DFT results

[r2SCAN+rVV10 with HSE06 band edges] P42/nmc HfO2(101) on Pmn21 Cu3AsS4(010): barrier height for holes going from HfO₂ to Cu₃AsS₄ = -2.97 eV, barrier height for electrons going from Cu₃AsS₄ to HfO₂ = 2.37 eV
[r2SCAN+rVV10 with dielectric-dependent hybrid r2SCAN band edges] AlInP₂(100) [zincblende (110)] covered by CuBr(110) (remark: not checked against measurements): barrier height for holes going from CuBr to AlInP₂ = -0.42 eV, barrier height for electrons going from AlInP₂ to CuBr = -0.11 eV
[r2SCAN+rVV10 with HSE06 band edges] Cu₂ZnSiS₄(010) covered by CdCN₂(112̄0): barrier height for holes going from CdCN₂ to Cu₂ZnSiS₄ = -0.57 eV, barrier height for electrons going from Cu₂ZnSiS₄ to CdCN₂ = 0.33 eV
[r2SCAN+rVV10 with HSE06 band edges] Mg₃P₂(100) covered by NdSe₂(100) (remark: 4f levels left out): barrier height for holes going from NdSe₂ to Mg₃P₂ = -0.18 eV, barrier height for electrons going from Mg₃P₂ to NdSe₂ = -1.96 eV
[r2SCAN+rVV10 with HSE06 band edges] AgInS₂(101) covered by CdSiAs₂(101), coincidence cell 2 (remark: this method missed its lab check): barrier height for holes going from CdSiAs₂ to AgInS₂ = 0.37 eV, barrier height for electrons going from AgInS₂ to CdSiAs₂ = 0.37 eV
[r2SCAN+rVV10 with HSE06 band edges] AlAs(110) covered by CuGaSe₂(110): barrier height for holes going from CuGaSe₂ to AlAs = 0.20 eV
[r2SCAN+rVV10 with HSE06 band edges] cubic LaAlO₃(110) covered by RuSi(110): barrier height for holes going from RuSi to LaAlO₃ = 3.62 eV, barrier height for electrons going from LaAlO₃ to RuSi = -0.55 eV
[r2SCAN+rVV10 with HSE06 band edges] MgGeAs₂(110) covered by Sr₂Sn(001): barrier height for holes going from Sr₂Sn to MgGeAs₂ = 0.99 eV, barrier height for electrons going from MgGeAs₂ to Sr₂Sn = 0.01 eV
[r2SCAN+rVV10 with HSE06 band edges] InI(010) covered by HgI₂(001): barrier height for holes going from HgI₂ to InI = -1.54 eV, barrier height for electrons going from InI to HgI₂ = -1.18 eV
[r2SCAN+rVV10 with HSE06 band edges] GaSb(110) covered by CdSnP₂(101): barrier height for holes going from CdSnP₂ to GaSb = -0.89 eV, barrier height for electrons going from GaSb to CdSnP₂ = -0.30 eV
[r2SCAN+rVV10 with HSE06 band edges] Sm₂O₂S(011̄1) covered by SrN₂O₆(100) (remark: 4f levels left out): barrier height for holes going from SrN₂O₆ to Sm₂O₂S = -3.16 eV, barrier height for electrons going from Sm₂O₂S to SrN₂O₆ = -1.31 eV
[r2SCAN+rVV10 with HSE06 band edges] ZnSiO₃(110) covered by hexagonal CdS(112̄0): barrier height for holes going from CdS to ZnSiO₃ = 1.77 eV, barrier height for electrons going from ZnSiO₃ to CdS = -1.59 eV